DFT results

compound, symmetry, case, method, remark, result
AuSbTe, No. 12, (100) face, the study of adsorption in HSE06 (starting from r²SCAN+rVV10's structures), -, adsorption energy of H by HSE06 0.25 eV
ScAgPo2, No. 164, -, r²SCAN+rVV10, -, net moment 0.00 μB per atom
Fe3Co3Ga2, No. 47, -, r²SCAN, -, net moment 1.51 μB per atom
cadmium carbodiimide (CdCN2), No. 166, (01-12) face, band alignment in G0W0 (on r²SCAN's bands), -, ionisation energy by G0W0 6.36 eV; electron affinity by G0W0 at the most stable face 2.14 eV
Ba8Sr7Bi8In8ZrO48, No. 1, -, B3LYP, -, calculated band gap 1.14 eV
DyAsTe, No. 62, -, HSE06+D3, 4f levels left out, calculated band gap 0.52 eV
Sc4Te2Se3, No. 12, -, r²SCAN, -, net moment 0.00 μB per atom
LiSc4O5, No. 87, (001) face, r²SCAN, "on (001), next to Sc", barrier to splitting adsorbed H2 in r2SCAN 0.05 eV; energy of H2's fragments side by side in r2SCAN -1.35 eV; transition-state energy for splitting H2 in r2SCAN -0.03 eV
BaNb2O3(PO4)2, R-3m, -, r²SCAN, -, shear modulus 53 GPa; Young's modulus 131 GPa
Gd7LuGa8O24, No. 8, -, r²SCAN, the magnetic order is undecided, largest atomic moment 6.86 μB; magnetisation 0.18 T; lead of parallel spins over the best other order -2 meV per magnetic atom
FeBe3, No. 221, -, r²SCAN, -, bulk modulus 153 GPa
monoclinic barium iridium trioxide, No. 12, (100) face, r²SCAN, -, adsorption energy of H by r2SCAN -0.925 eV; adsorption energy of CO by r2SCAN -2.44 eV; adsorption energy of H less that of CO by r2SCAN 1.51 eV